Computed values

formula	symmetry	system	theory	remark	result
wurtzite GaN	P63mc	Na on Ga's site, charge -1, spin 1/2, about Cs symmetry, nucleus: Ga with 4 N at 1.93 to 1.95 Å, 1.95 Å from the atom with the most spin	PBEsol on HSE06 geometries	-	quadrupole coupling eQVzz/h of ⁶⁹Ga 11.3 MHz; net spin on the atom (in its Voronoi cell) 0.000 electrons
monoclinic hafnium oxide	P2_1/c	pair made of substitutional Mg on the Hf site and H at an interstitial site, net charge -1 e	r2SCAN	such values missed their lab check	initial-state O 1s binding-energy shift from the perfect crystal (one atom 1.4 Å from the defect's centre) 0.63 eV; initial-state O 1s binding-energy shift from the perfect crystal (one atom 1.6 Å from the defect's centre) -0.54 eV; initial-state O 1s binding-energy shift from the perfect crystal (one atom 2.2 Å from the defect's centre) -0.68 eV; initial-state O 1s binding-energy shift from the perfect crystal (one atom 2.5 Å from the defect's centre) -0.66 eV; initial-state O 1s binding-energy shift from the perfect crystal (one atom 2.6 Å from the defect's centre) -0.64 eV; initial-state O 1s binding-energy shift from the perfect crystal (one atom 2.9 Å from the defect's centre) -0.70 eV
zinc-blende GeSi	-	substitutional Li on the Si site, best-case growth conditions for incorporation, μ_Li = -0.6 eV and μ_Si = 0 eV with the elemental standard states as zero	r2SCAN with HSE06 band edges	an unsure finite-size correction; not checked against measurements	formation energy with Fermi level at valence band top (charge -3) 5.09 eV
gamma-H3NiZr	-	DFT-r2SCAN optimised structure, a0 < c0 < b0	HSE06 + Boltzmann transport with a constant mean free path	not checked against measurements	transverse orbital magnetoresistance Δρ/ρ (averaged over three axes, with field times mean free path at 100 T nm) 0.54 %; transverse orbital magnetoresistance Δρ/ρ (averaged over three axes, with field times mean free path at 1000 T nm) 20 %; longitudinal orbital magnetoresistance Δρ/ρ (averaged over three axes, with field times mean free path at 100 T nm) 0.14 %; longitudinal orbital magnetoresistance Δρ/ρ (averaged over three axes, with field times mean free path at 1000 T nm) 5.9 %
Ru(acac)2(CO)2 adsorbed on Ru(0001) precovered with 5.0 H per nm²	-	1.59 nm² cell, acac: acetylacetonate	RPBE//rev-vdW-DF2	the same calculation in rev-vdW-DF2 missed its lab check on clean surfaces; the search may have missed a lower arrangement of the layer	adsorption energy (negative if bound) 0.67 eV; change in adsorption energy from the clean surface (positive if weaker) 0.15 eV
(101) face of alpha-cristobalite SiO2 carrying 4.9 hydroxyls per square nanometre as single silanols	-	Zr atom (in C4H13N2Zr; bonded to H and 2 N, and to 2 O of the surface) of the adsorbed product of the step O-Zr(NMe2)3* → O-ZrH(NMe2)2* + MeN=CH2 (earlier: Zr(NMe2)4 binds at O-H and loses NMe2 as HNMe2), coverage = 0.61/nm2	HSE06 ΔSCF on r2SCAN+rVV10 geometries	not checked against measurements; the product may have lower forms; less sure for a transition metal in a compound	core-level Zr 3d5/2 binding-energy shift (relative to Zr bonded to 4 N in gaseous Zr(NMe2)4) 0.89 eV
amorphous gallium zinc oxide with an atomic Ga:Zn ratio of 1:1	-	O atom (neighbours Ga at 1.84 Å (which has 3 O), Ga at 1.86 Å (4 O), Zn at 2.14 Å (4 O); 1.97 Å from the defect) at an O vacancy (charge +1; the missing O was bonded to 2 Ga and 1 Zn; nearest metals Ga at 1.5 Å, Ga at 2.0 Å, Zn at 2.1 Å, Ga at 3.3 Å and Ga at 3.4 Å)	r2SCAN	not checked against measurements; a learned potential made the glass; this form is never the stable one in HSE06	isotropic ¹⁷O hyperfine coupling -30.8 MHz; principal ¹⁷O hyperfine value (smallest in size) -19.4 MHz; principal ¹⁷O hyperfine value (middle in size) -19.8 MHz; principal ¹⁷O hyperfine value (largest in size) -53.2 MHz
gaseous MoOCl(OH)	-	name: chloro(hydroxo)oxomolybdenum	CCSD(T)//ωB97X-D3(BJ)	not checked against measurements	vertical ionization energy 8.86 eV; adiabatic ionization energy 8.60 eV; vertical electron affinity 1.46 eV; adiabatic electron affinity 1.71 eV; anion vertical detachment energy 1.82 eV
β-silicon nitride	-	substitutional Os on the Si site, spin state with total moment 2 μB for defect charge -4 and 1 μB for defect charge -5, metastable form of the defect at charge -5	r2SCAN	one charge is never the lowest (negative U); the spin is unsure; an unsure charge correction; such barriers missed their lab check, and real ones can be far lower	classical capture barrier from the configuration-coordinate curves (electron capture at charge -4) 0.12 eV; Marcus capture barrier (electron capture at charge -4) 0.09 eV
B2Co2Y	I4/mmm	geometry optimized at the r²SCAN level	r2SCAN + SOC + Boltzmann transport with a constant mean free path	not checked against measurements	transverse orbital magnetoresistance Δρ/ρ (averaged over three axes, with field times mean free path at 100 T nm) 0.32 %; transverse orbital magnetoresistance Δρ/ρ (averaged over three axes, with field times mean free path at 1000 T nm) 13 %; longitudinal orbital magnetoresistance Δρ/ρ (averaged over three axes, with field times mean free path at 100 T nm) 0.086 %; longitudinal orbital magnetoresistance Δρ/ρ (averaged over three axes, with field times mean free path at 1000 T nm) 2.6 %
clean Mo(110) single-crystal surface	-	ordered monolayer of the phosphonic acid C12H24F3O3P (R-PO(OH)2 → RPO3H* + ½ H2, R = 12,12,12-trifluorododecyl), molecular coverage 4.77 nm⁻², 1 per periodic cell	BEEF-vdW on rev-vdW-DF2 geometries	this kind of calculation missed its lab check; such changes were mostly too negative	change in work function on coating -1.01 eV
CH3NH* dissociation to CH3* + NH* on β-Mo2N(001) (Mo/N termination)	-	-	r2SCAN+rVV10//rev-vdW-DF2	not checked against measurements	reaction energy (each species adsorbed separately) -0.48 eV
bare anatase TiO2(101) surface	-	ligand transfer O* + SO2Cl2 → O-SO2Cl* + Cl*, which hands Cl to a top Ti atom (originally bonded to 5 O), cell area 1.55 nm²	HSE06-D3(BJ)//r2SCAN+rVV10	not checked against measurements	activation barrier (from the adsorbed state) 1.17 eV; transition-state energy (relative to the separated reactants) 0.38 eV; reverse barrier 2.22 eV; overall barrier (largest rise from any state to a later one) 1.17 eV
dissociation of adsorbed Si2H6 into SiH3SiH2* and H* on Si-terminated Mo5Si3(110)	-	-	harmonic transition-state theory on RPBE//rev-vdW-DF2	it probably has a faster way to split; no saddle, as the path falls straight to the products; a reactant or product has no intact minimum	log10 of the backward rate constant in s⁻¹ (300 °C, per site at unit coverages) 5.2
α-yttrium dicarbide	-	-	RPBE	not checked against measurements	squared Drude plasma energy (along a) 38.1 eV²; squared Drude plasma energy (along c) 59.3 eV²
initially bare CoSi2(111), ending in a Si-Co-Si trilayer, after adsorbing 12.8 H per nm²	-	cell area 1.10 nm²	r2SCAN+rVV10	-	number of broken back bonds in the cell 0.0